According to GGA-PBEsol, B substituting for C (next to 3 Ta and 3 W) in TaWMo2C4 (space group P3m1) (1 in 16) has an energy of substitution of 1.12 eV.
According to HSE, the point defect Cr_Al in Ta₂AlC MAX phase (1 in every 8 substituted) has an energy of substitution of 1.46 eV.
At the MACE-MPA-0 (machine-learned potential) level, the point defect P_N in Y₅N (space group R3̄m, no. 166) (1 in every 4 substituted) shows an energy of substitution of 1.13 eV.
According to r2SCAN+D3(BJ)-ATM, the point defect Al_C in CdCN₂ (space group R3̄m, no. 166) (1 in every 16 substituted) has an energy of substitution of 2.78 eV.
At the LDA level, the point defect W_Bi (3-fold site) in laitakarite (Bi₄Se₃) (1 in every 16 substituted) (remark: doubtful: it includes the strain energy of another functional's geometry) shows an energy of substitution of 4.29 eV.
According to r²SCAN, the point defect S_Se in RbCo₂Se₂ (space group I4/mmm, no. 139) (1 in every 10 substituted) (remark: doubtful: it relaxed to a cell whose proportions differ from the given one's by over 8%) has an energy of substitution of -0.40 eV.
According to HSE, the point defect Al_Ge in Hf₂Ti₂GeSi₇ (space group C2, no. 5) (1 in every 4 substituted) has an energy of substitution of 0.16 eV.
According to HSE06+D3(BJ), the point defect P_Se (site 1 of 2) in ordered MoS₁.₅Se₀.₅ (space group R3m, no. 160) (1 in every 6 substituted) (remark: doubtful: it includes the strain energy of another functional's geometry) has an energy of substitution of 1.44 eV.
According to PET-OMat-S (machine-learned potential), the point defect Ge_Co in CoSn₂ (space group I4/mcm, no. 140) (1 in every 8 substituted) has an energy of substitution of 1.29 eV.
According to r²SCAN, the point defect P_N in Cr₃CN (space group Cmcm, no. 63) (1 in every 6 substituted) has an energy of substitution of 2.87 eV.
At the vdW-DF2 level, the point defect W_Mo in ZrMo₂O₈ (space group C2/m, no. 12) (1 in every 8 substituted) (remark: doubtful: it includes the strain energy of another functional's geometry) shows an energy of substitution of -1.17 eV.
According to GGA-PBEsol, the point defect Ag_Mg in wurtzite MgSe (space group P6₃mc, no. 186) (1 in every 24 substituted) has an energy of substitution of 3.46 eV.
According to HSE, the point defect S_P in In₃P₂O₈ (space group I4̄3d, no. 220) (1 in every 8 substituted) (remark: doubtful: it includes the strain energy of another functional's geometry) has an energy of substitution of 6.02 eV.
According to r²SCAN, the point defect Cd_Sr in Ruddlesden-Popper Sr₂TiO₄ (space group I4/mmm, no. 139) (1 in every 10 substituted) has an energy of substitution of 4.71 eV.
At the r²SCAN level, the point defect S_As (site 4 of 4) in Ga₅Al₂As₄Sb₃ (space group Cm, no. 8) (1 in every 12 substituted) (remark: doubtful) shows an energy of substitution of 0.22 eV.
At the HSE06+D3(BJ) level, vanadium at the Hf position in HfCl₂Br₂ (space group P2/c, no. 13) (1 in every 6 substituted) shows an energy of substitution of 3.34 eV.
At the GGA-PBEsol level, the point defect Si_Ge (5-fold site) in Ni₂ZrGe₂ (space group P4/nmm, no. 129) (1 in every 16 substituted) shows an energy of substitution of -0.64 eV.
At the PET-OMAD-S (machine-learned potential) level, the point defect Zn_Al (site 1 of 2) in TiPd₄Al₃ (space group R3̄m, no. 166) (1 in every 12 substituted) shows an energy of substitution of 0.58 eV.
According to optB88-vdW, the point defect Pb_Si (9-fold site) in BaRh₆Si₄ (space group P6̄m2, no. 187) (1 in every 12 substituted) (remark: doubtful: it includes the strain energy of another functional's geometry) has an energy of substitution of 3.97 eV.
According to r²SCAN, the point defect Al_Si in ThSi2-type YSi₂ (space group I4₁/amd, no. 141) (1 in every 20 substituted) has an energy of substitution of -0.18 eV.
At the HSE level, the point defect In_Mg in MgZrCo₄ (space group F4̄3m, no. 216) (1 in every 4 substituted) (remark: doubtful: it includes the strain energy of another functional's geometry) shows an energy of substitution of -0.52 eV.
According to PET-OMAD-S (machine-learned potential), In substituting for V in VIr3 (space group Pm-3m) (1 in 8) has an energy of substitution of 1.79 eV.
At the AM05 level, the point defect Pd_Si (site 2 of 3) in CaSiO₃-walstromite (1 in every 6 substituted) (remark: doubtful: it includes the strain energy of another functional's geometry) shows an energy of substitution of 9.76 eV.
At the MS1 level, the point defect Bi_Ti in B2 TiCo (1 in every 16 substituted) (remark: doubtful: it includes the strain energy of another functional's geometry) shows an energy of substitution of 1.59 eV.